crystal & symmetry & functional & modulus of elasticity in shear [GPa] & Young's modulus E [GPa] \\
\hline
monoclinic Ba1 Mn1 O8 V2 & C2/m & r2SCAN+U & 36 & 89 \\
cubic Cs1 O2 Sc1 & Fd-3m & DFT (r2SCAN) & 16 & 45 \\
cubic B3 Ca4 Li1 N6 & Im-3m & DFT (r2SCAN) & 53 & 132 \\
CrB-type NbB & - & DFT (PBEsol) & 212 & 507 \\
TlNbO4 & C2/c & DFT (r2SCAN) & 40 & 108 \\
tetragonal Hf1 O4 Sr2 & P4$_{2}$/ncm & DFT (r2SCAN) & 64 & 165 \\
hexagonal Ag4 Cd1 Sr1 & P-6m2 & DFT (PBEsol) & 28 & 74 \\
trigonal P2 Sr1 Zn2 & P-3m1 & r2SCAN+rVV10 & 48 & 117 \\